crystal	symmetry	case	theory	result
Ta2ZnN4	Fd-3m	(100) surface	DFT-r2SCAN	surface energy 1.47 J/m2
Y3Gd5O12	I212121	-	DFT-r2SCAN	density 6.69 g/cm³; energy above competing phases 0 meV/atom; cohesive energy 7.11 eV/atom
half-Heusler ScPdSb	F-43m	-	r²SCAN+rVV10	relative energy of the PbFCl-type form 124 meV per atom
VMnO3-II	-	-	r²SCAN+U	net moment 0.00 μB/atom
V5Ge	Cmmm	-	r²SCAN+rVV10	energy of formation -0.23 eV/atom
phosphoryl dibromide fluoride	P21/c	-	HSE06+D3	volume 23.8 Å³/atom
V4CaO6	Cmcm	-	DFT-HSE06	largest atomic moment 2.07 μB; magnetisation 0.00 T; lead of parallel spins over the best other order -173 meV per magnetic atom
AlRh2Ti3	Fd-3m	-	DFT-r2SCAN	calculated band gap 0.00 eV
chalcopyrite CaGeN2	-	(101) surface	DFT-r2SCAN	surface energy 1.60 J/m2
Zr2MgH6	R-3m	-	DFT-r2SCAN	energy to give off H2 0.95 eV per molecule; mass that the first step gives off as H2 0.95 %
CaAgSb	Pnma	-	r²SCAN+rVV10	energy of formation -0.80 eV/atom
Ca2SrO3	P-3m1	-	DFT-r2SCAN	shear modulus 72 GPa; Young's modulus 176 GPa
MgAg2GeO4	I-4	-	DFT-r2SCAN	bulk modulus 103 GPa
OsCa2H6	Fm-3m	-	DFT-r2SCAN	volume 10.4 Å³/atom
TCP	R-3m	-	DFT-r2SCAN	net moment 0.00 μB/atom
Ca3SiBr2	C2/m	-	r²SCAN+rVV10	energy of formation -1.41 eV/atom